a-InGaZnO4 at a low density of 5.24 g/cm³, In atom (with a share of the trapped electrons; neighbours O at 2.13, 2.14, 2.21 and 2.24 Å; nearest metal In at 2.81 Å; 1.72 Å from the defect) at an O vacancy (charge 0; the missing O was bonded to 2 In and 1 Ga; nearest metals In at 1.7 Å, In at 1.8 Å, Ga at 2.2 Å, Ga at 2.9 Å and In at 3.4 Å) by LAK ΔSCF on r²SCAN geometries (remark: not checked against measurements; a learned potential made the glass) => ΔEB(In 3d) with respect to the pristine-film In average -0.68 eV